Calculated properties

## AlB2N2P (space group Imm2), neutral P vacancy (V_P), relative to the pure elements, supercell of 30 atoms
revTPSS results
remark: doubtful: it includes the strain energy of another functional's geometry
defect formation energy: -1.31 eV